DFT results

HSE06 hybrid DFT gives a Zn interstitial in CaZn3O4 in Cm (remark: further charges may be stable) a (2+/+) defect level above the top of the valence band of 2.85 eV, a (2+/+) defect level below the bottom of the conduction band of 0.17 eV, a (+/0) defect level above the top of the valence band of 2.98 eV and a donor ionization energy (+/0) of 0.04 eV.

HSE06 hybrid DFT gives an Al-site vacancy in MgInAlTe4 in I-4 a (3+/2+) defect level above the top of the valence band of 0.27 eV, a (3+/2+) defect level below the bottom of the conduction band of 1.91 eV, a (2+/+) defect level above the top of the valence band of 0.53 eV, a (2+/+) defect level below the bottom of the conduction band of 1.65 eV, a (+/0) defect level above the top of the valence band of 0.58 eV and a donor ionization energy (+/0) of 1.60 eV.

HSE06 hybrid DFT gives a Cd antisite on the Sn site in wurtz-kesterite Ag2CdSnS4 (remark: further charges may be stable) an acceptor ionization energy (0/−) of 0.33 eV, a (0/−) defect level below the bottom of the conduction band of 1.25 eV, a (−/2−) defect level above the top of the valence band of 0.90 eV and a (−/2−) defect level below the bottom of the conduction band of 0.68 eV.

r²SCAN with HSE06 band edges gives C incorporated on the N sublattice in Sr7GeN6 in Pbcn (Wyckoff position 8d at (0.04, 0.4, 0.36)) a (+/0) defect level above the top of the valence band of 0.77 eV, a donor ionization energy (+/0) of 1.38 eV, an acceptor ionization energy (0/−) of 1.48 eV and a (0/−) defect level below the bottom of the conduction band of 0.67 eV.

HSE06 hybrid DFT gives S vacancy in SrCuInS3 in P21/m (site 2e at 0.78 0.25 0.47) a (2+/0) defect level above the top of the valence band of 0.57 eV and a (2+/0) defect level below the bottom of the conduction band of 1.09 eV.

HSE06 hybrid DFT predicts that Cl incorporated on the O sublattice in Mg2Pt3O8 in C2/m (4i Wyckoff site with reduced coordinates (0.4, 0, 0.63)) has a (+/0) defect level above the top of the valence band of 2.19 eV and a donor ionization energy (+/0) of 0.85 eV.

HSE06 hybrid DFT predicts that N on O's site in CaGe2O5 in P-1 (site 2i at 0.38 0.23 0.07) has a (3+/2+) defect level above the top of the valence band of 0.78 eV, a (3+/2+) defect level below the bottom of the conduction band of 3.85 eV, an acceptor ionization energy (0/−) of 1.98 eV and a (0/−) defect level below the bottom of the conduction band of 2.64 eV.

r²SCAN with HSE06 band edges gives a C-site vacancy in Ca2(C2O4)Cl2·2H2O in C2/m (remark: further charges may be stable) a (+/0) defect level above the top of the valence band of 1.43 eV and a donor ionization energy (+/0) of 3.83 eV.

HSE06 hybrid DFT gives Cl incorporated on the O sublattice in ZrGe2O6 in C2/c (8f site at (0.13, 0.49, 0.95)) a (+/−) defect level above the top of the valence band of 4.13 eV and a (+/−) defect level below the bottom of the conduction band of 1.92 eV.

r2SCAN meta-GGA gives the Ga–H complex (Ga_Zn–H_i) in indium gallium zinc oxide (InGaZnO4) in P2/m (ordered alloy phase) (remark: at or just beyond a band edge in HSE06) a (2+/0) defect level above the top of the valence band of 2.12 eV.

r²SCAN+rVV10 with HSE06 band edges predicts that a Te antisite on the Bi site in Bi2WO4(TeO3)2 in C2/c has a (+/3−) defect level above the top of the valence band of 3.02 eV and a (+/3−) defect level below the bottom of the conduction band of 0.88 eV.

r²SCAN+rVV10 with HSE06 band edges gives Ru incorporated on the W sublattice in 2H-tungsten(IV) selenide in P63/mmc a (2+/+) defect level above the top of the valence band of 0.11 eV, a (2+/+) defect level below the bottom of the conduction band of 1.39 eV, a (+/0) defect level above the top of the valence band of 0.57 eV, a donor ionization energy (+/0) of 0.93 eV, an acceptor ionization energy (0/−) of 1.32 eV and a (0/−) defect level below the bottom of the conduction band of 0.18 eV.